Calculations on ZrNiIn in P$\bar{6}$2m, no. 189 with DFT (r2SCAN) yield a ρλ figure of merit along the worst transport axis of 365 ×10⁻¹⁶ Ω m².
Calculations on CaNi$_{5}$As$_{3}$ in Cmcm, no. 63 with DFT (r2SCAN) yield a calculated band-gap energy of 0.00 eV.
With DFT (r2SCAN), we obtain for Sc$_{3}$Cu$_{2}$Au in P4/mmm, no. 123 a density of states at the Fermi energy including spin-orbit interaction of 0.65 per eV per atom.
Calculations on TiRhPdGe in I-4m2 with DFT (r2SCAN) yield a 400–700 nm absorption cross section per volume of a sphere in water in the small-particle limit of 9.9 μm²/μm³ and a 700–1350 nm absorption cross section per volume of a sphere in water in the small-particle limit of 4.6 μm²/μm³.
Calculations on Ag$_{3}$CmS$_{3}$ in R$\bar{3}$, no. 148 with DFT (r2SCAN) yield a heat of formation of -0.87 eV atom⁻¹.
Calculations on TiCoIn5 in P4/mmm with DFT (r2SCAN) yield a cell volume per atom of 20.4 A^3/atom.
With r2SCAN shifted to the HSE06 gap, we obtain for KCe(CO$_{3}$)(PO$_{4}$) in P2$_{1}$, no. 4 an energy at which direct absorption first reaches 1 per micrometre of 2.86 eV, a calculated excess of the optical onset over the energy gap of 0.05 eV, an energy at which direct absorption first reaches 10 per micrometre of 3.46 eV, an α at 589 nm (direct transitions only) of 0.00 per μm and an ideal PCE at 0.5 μm absorber thickness (direct transitions only) of 5.5 %.
Calculations on La2Pd4CuAl3 in P-4m2 with DFT (r2SCAN) yield an electric field gradient V$_{zz}$ at La of -3.67 ×10²¹ V/m², a (V$_{xx}$ − V$_{yy}$)/V$_{zz}$ at the La site of 0.37, a magnitude of the La quadrupole coupling constant of 18.3 MHz, a highest NQR transition frequency for La of 3.86 MHz, an electric field gradient V$_{zz}$ at Cu of 1.92 ×10²¹ V/m² and a (V$_{xx}$ − V$_{yy}$)/V$_{zz}$ at the Cu site of 0.00.